Calculated properties

compound & space group & case & functional & true stress at 1% elongation [GPa] & true stress at 2.5% elongation [GPa] & true stress at 5% elongation [GPa] & true stress at 7.5% elongation [GPa] & true stress at 10% elongation [GPa] & true stress at 12.5% elongation [GPa] \\
\hline
InN (indium(III) nitride) & P6_3mc & hexagonal wurtzite, tensile loading parallel to [0001], cell otherwise free to deform & r2SCAN & 1.84 & 4.66 & 9.62 & 14.5 & 18.9 & 22.6 \\
CrSi2 (chromium disilicide) & P6_222 & C40-type, [10-10] tensile loading, transverse and shear stresses relaxed & r2SCAN & 3.98 & 9.25 & 16.2 & 21.3 & 24.7 & 26.7 \\